LaBiO2Se in P21/m
functional: r²SCAN with spin–orbit coupling
valence spin splitting: 0.00 meV
valence spin splitting coefficient α: 0.00 eV Å
conduction spin splitting: 0.00 meV
conduction spin splitting coefficient α: 0.00 eV Å

C10H12CdO8 in C2/c
functional: r²SCAN with spin–orbit coupling
valence spin splitting: 0.00 meV
valence spin splitting coefficient α: 0.00 eV Å
conduction spin splitting: 0.00 meV
conduction spin splitting coefficient α: 0.00 eV Å

K7O2Cl3 in I4/mmm
functional: r²SCAN with spin–orbit coupling
valence spin splitting: 0.00 meV
valence spin splitting coefficient α: 0.00 eV Å
conduction spin splitting: 0.00 meV
conduction spin splitting coefficient α: 0.00 eV Å

K3ScF6 in P21/c
functional: r²SCAN with spin–orbit coupling
valence spin splitting: 0.00 meV
valence spin splitting coefficient α: 0.00 eV Å
conduction spin splitting: 0.00 meV
conduction spin splitting coefficient α: 0.00 eV Å

Cs2NaLuI6 in Fm-3m
functional: r²SCAN with spin–orbit coupling
valence spin splitting: 0.00 meV
valence spin splitting coefficient α: 0.00 eV Å
conduction spin splitting: 0.00 meV
conduction spin splitting coefficient α: 0.00 eV Å

Rb2PBr5 in I4mm
functional: r²SCAN with spin–orbit coupling
valence spin splitting: 11 meV
valence spin splitting coefficient α: 0.15 eV Å
conduction spin splitting: 0.00 meV

Cs2SrThO4 in P2/m
functional: r²SCAN with spin–orbit coupling
valence spin splitting: 0.00 meV
valence spin splitting coefficient α: 0.00 eV Å
conduction spin splitting: 0.00 meV
conduction spin splitting coefficient α: 0.00 eV Å

RbSnSeS2 in P-1
functional: r²SCAN with spin–orbit coupling
valence spin splitting: 0.00 meV
valence spin splitting coefficient α: 0.00 eV Å
conduction spin splitting: 0.00 meV
conduction spin splitting coefficient α: 0.00 eV Å

CsZn2Br5 in P21/m
functional: r²SCAN with spin–orbit coupling
valence spin splitting: 0.00 meV
valence spin splitting coefficient α: 0.00 eV Å
conduction spin splitting: 0.00 meV
conduction spin splitting coefficient α: 0.00 eV Å

CsSrLaBr6 in P-31c
functional: r²SCAN with spin–orbit coupling
valence spin splitting: 0.00 meV
valence spin splitting coefficient α: 0.00 eV Å
conduction spin splitting: 0.00 meV
conduction spin splitting coefficient α: 0.00 eV Å

La3GaSe6 in Cmc21
functional: r²SCAN with spin–orbit coupling
valence spin splitting: 11 meV
valence spin splitting coefficient α: 0.09 eV Å
conduction spin splitting: 0.00 meV

Mg5CdO6 in C2/m
functional: r²SCAN with spin–orbit coupling
valence spin splitting: 0.00 meV
valence spin splitting coefficient α: 0.00 eV Å
conduction spin splitting: 0.00 meV
conduction spin splitting coefficient α: 0.00 eV Å